{"formula": "first transition state in the aqueous cleavage of the Hf-N bond of Hf(NH2)3-NHHf(NH2)3 (a cluster model of a nitrogen-rich nitride of Hf) by F⁻", "case": "3 further explicit waters, etchant at 1 mol/L, a path on which the metal first binds the new group; at this point: Hf-F forms", "xc": "ωB97M-V/SMD//B3LYP-D4", "Hf-N Wiberg bond order (bond to the leaving group)": 0.46, "IAO charge on the central Hf atom [e]": 1.54, "q_IAO(leaving N) [e]": -0.96, "Wiberg bond order (WBO) of the forming hafnium–fluorine bond": 0.09}